Crystal & Case & Method & Remark & Result \\
\hline
Mo(110)-(2×1)-O (θ = 1/2, 3-fold hollow sites) & Si atom (in C8H21N2Si; bonded to H and 2 N, and to O of the surface) of reacted SiH2(NEt2)2 (split into C8H21N2Si (on O) and H (on Mo)), adsorption density 0.55 nm⁻² & PBEsol ΔSCF on r²SCAN+rVV10 geometries & not checked against measurements; other products may be lower & core-level Si 2p3/2 binding-energy shift (relative to Si bonded to 2 H and 2 N in gaseous SiH2(NEt2)2, after adding the adsorbate-free surface's work function) 0.22 eV \\
unterminated 4H-SiC(11-20) surface & Si atom (bonded to 3 C and Cl) of intact adsorbed SiMe3Cl, adsorption density 0.93 nm⁻² & HSE06 ΔSCF on r²SCAN+rVV10 geometries & not checked against measurements; at best metastable, as a reacted form is lower; less sure, as electrons probably drifted into a level that the hole pulls down & Si 2p3/2 CLS (ref.: Si bonded to 3 C and 1 Cl in gas-phase TMSCl) 0.28 eV \\
clean C54-TiSi2(001) & Si atom (in C3H9Si; bonded to 3 C, and to Si of the surface) of reacted SiMe3F (split into C3H9Si (on Si and Ti) and F (on Ti)), adsorption density 0.64 nm⁻² & PBEsol ΔSCF on r²SCAN+rVV10 geometries & not checked against measurements; the thin slab distorts; the surface is metastable, as it has a lower form; other products may be lower & core-level Si 2p3/2 binding-energy shift (relative to Si bonded to F and 3 C in gaseous SiMe3F, after adding the adsorbate-free surface's work function) -3.09 eV \\
clean monoclinic HfO2(-111) surface & Si atom (in SiH3; bonded to 3 H, and to O of the surface) of reacted SiH3Cl (split into SiH3 (on O) and Cl (on Hf)), adsorption density 0.76 nm⁻² & PBEsol ΔSCF on r²SCAN+rVV10 geometries & not checked against measurements; other products may be lower & Si 2p3/2 core-level shift (CLS) referenced to Si coordinated by 3 H and Cl in gas-phase SiH3Cl -1.51 eV \\
clean monoclinic ZrO2(-111) surface & Si atom (bonded to 4 O, and to O of the surface) of intact adsorbed Si(OEt)4, adsorption density 0.75 nm⁻² & PBEsol ΔSCF on r²SCAN+rVV10 geometries & not checked against measurements & core-level Si 2p3/2 binding-energy shift (relative to Si bonded to 4 O in gaseous Si(OEt)4) 0.44 eV \\
adsorbate-free β-Si3N4(0001) & Si atom (in Cl2HSi; bonded to H and 2 Cl, and to N of the surface) of reacted SiHCl3 (split into Cl2HSi (on N and Si) and Cl (on Si)), adsorption density 0.67 nm⁻² & HSE06 ΔSCF on r²SCAN+rVV10 geometries & not checked against measurements; the surface is metastable, as it has a lower form; other products may be lower & Si 2p3/2 binding energy shift vs. gaseous SiHCl3 (reference Si bonded to H and 3 Cl) -1.12 eV \\
bare GaAs(110) & Si atom (bonded to H and 3 N) of intact adsorbed SiH(NMe2)3, coverage 0.74 per nm² & PBEsol ΔSCF on r²SCAN+rVV10 geometries & not checked against measurements & Si 2p3/2 binding energy shift referenced to Si bonded to H and 3 N in gaseous SiH(NMe2)3 0.53 eV \\
AlN(10-10), with one F on each top Al and one H on each top N & Si atom (in ClH2Si; bonded to 2 H and Cl, and to F of the surface) of reacted SiH2Cl2 (split into ClFH2Si (with F from the slab, with no bond to the surface) and Cl (on Al)), adsorption density 1.08 nm⁻² & PBEsol ΔSCF on r²SCAN+rVV10 geometries & not checked against measurements; other products may be lower & E_B(Si 2p3/2) − E_B(Si 2p3/2, Si bonded to 2 H and 2 Cl in SiH2Cl2 gas) 0.09 eV \\
α-cristobalite SiO2(101) slab with single (Q3) silanols at a coverage of 4.9 nm⁻² & Si atom (in C6H18ClInSbSi2; bonded to 3 C and Sb; one of 2 alike) of the adsorbed product of the step O-InCl2* + Sb(SiMe3)3 → O-InCl(Sb(SiMe3)2)* + SiMe3Cl (earlier: InCl3 monomer binds at O-H and loses Cl as HCl), adsorption density 0.61 nm⁻² & HSE06 ΔSCF on r²SCAN+rVV10 geometries & not checked against measurements; the product may have lower forms; less sure, as electrons probably drifted into a level that the hole pulls down & core-level Si 2p3/2 binding-energy shift (relative to Si bonded to 3 C and Sb in gaseous Sb(SiMe3)3) 0.31 eV \\
bare α-Al2O3(0001) & Si atom (in Cl3Si; bonded to 3 Cl) of the adsorbed product of the step SiCl3* → SiCl2* + Cl* (earlier: Si2Cl6 dissociates at its bond to SiCl3; SiCl3 = trichlorosilyl), coverage 0.73 per nm² & PBEsol ΔSCF on r²SCAN+rVV10 geometries & not checked against measurements; the product may have lower forms & Si 2p3/2 CLS vs. the Si site with 3 Cl and one Si as bonded neighbors in gas-phase Si2Cl6 -1.90 eV \\
fluorinated wurtzite ZnO(10-10) slab, 11.9 F per nm² & Si atom (in Cl3Si; bonded to 3 Cl, and to O of the surface) of reacted SiCl4 (split into Cl3Si (on O) and Cl (on Zn)), adsorption density 0.75 nm⁻² & HSE06 ΔSCF on r²SCAN+rVV10 geometries & not checked against measurements; the surface is metastable, as it has a lower form; other products may be lower & Si 2p3/2 chemical shift referenced to the silicon atom bonded to 4 Cl in the free SiCl4 molecule -0.10 eV \\
unfunctionalized (0001) face of hexagonal La2O3 & Si atom (in Cl4Si2; bonded to 2 Cl and Si, and to O of the surface; one of 2 alike) of reacted Si2Cl6 (split into Cl4Si2 (on La and O) and 2 × Cl (on La)), adsorption density 0.83 nm⁻² & r²SCAN ΔSCF on r²SCAN+rVV10 geometries & not checked against measurements; other products may be lower; a little less sure, as it converged slowly & Si 2p3/2 CLS vs. the Si site with 3 Cl and one Si as bonded neighbors in gas-phase Si2Cl6 -2.50 eV; final-state contribution to the Si 2p3/2 core-level shift relative to Si bonded to 3 Cl and Si in gas-phase Si2Cl6 -0.96 eV \\
clean Ta(110) surface & Si atom (in H3NSi3; bonded to H and N, and to 2 Ta of the surface) of reacted trisilylamine (split into H3NSi3 (on Ta) and 6 × H (on Ta)), adsorption density 0.81 nm⁻² & r²SCAN ΔSCF on r²SCAN+rVV10 geometries & not checked against measurements; other products may be lower & ΔBE(Si 2p3/2) vs. Si bonded to 3 H and N in SiH3(NSi2H6)(g) (adsorbate-free surface work function added) -2.83 eV; initial-state part of the Si 2p3/2 shift (relative to Si bonded to 3 H and N in gaseous SiH3(NSi2H6), after adding the adsorbate-free surface's work function) 0.66 eV; final-state (screening) part of the Si 2p3/2 shift (relative to Si bonded to 3 H and N in gaseous SiH3(NSi2H6), after adding the adsorbate-free surface's work function) -3.49 eV \\
bare NiSi(010), in the setting Pnma, whose b is the shortest axis & Si atom (bonded to 3 C and N; one of 2 alike) of intact adsorbed SiMe3(NHSiMe3), coverage 0.44 per nm² & PBEsol ΔSCF on r²SCAN+rVV10 geometries & not checked against measurements; the thin slab distorts; the surface is metastable, as it has a lower form; at best metastable, as a reacted form is lower & core-level Si 2p3/2 binding-energy shift (relative to Si bonded to N and 3 C in gaseous SiMe3(NHSiMe3), after adding the adsorbate-free surface's work function) 0.40 eV \\
bare (111) face of Cu2O & Si atom (in C8H21N2Si; bonded to H and 2 N, and to O and Cu of the surface) of reacted SiH2(NEt2)2 (split into C8H21N2Si (on Cu and O) and H (on Cu)), adsorption density 0.81 nm⁻² & PBEsol ΔSCF on r²SCAN+rVV10 geometries & not checked against measurements; another termination may be more stable; the surface is metastable, as it has a lower form; includes a rearrangement of the slab; other products may be lower & silicon 2p3/2 core-level binding-energy shift relative to gas-phase BDEAS Si bonded to 2 H and 2 N 0.66 eV \\
bare Ir(111) & Si atom (in C8H20N2Si; bonded to 2 N, and to 2 Ir of the surface) of reacted SiH2(NEt2)2 (split into C8H20N2Si (on Ir) and 2 × H (on Ir)), coverage 0.63 per nm² & PBEsol ΔSCF on r²SCAN+rVV10 geometries & not checked against measurements; other products may be lower & core-level Si 2p3/2 binding-energy shift (relative to Si bonded to 2 H and 2 N in gaseous SiH2(NEt2)2, after adding the adsorbate-free surface's work function) -0.10 eV \\
bare Cu(111) & Si atom (bonded to 2 O and 2 C) of intact adsorbed SiMe2(OMe)2, coverage 1.14 per nm² & RPBE ΔSCF on r²SCAN+rVV10 geometries & not checked against measurements; the hole is probably overscreened in this small cell & core-level Si 2p3/2 binding-energy shift (relative to Si bonded to 2 O and 2 C in gaseous SiMe2(OMe)2, after adding the adsorbate-free surface's work function) 0.16 eV \\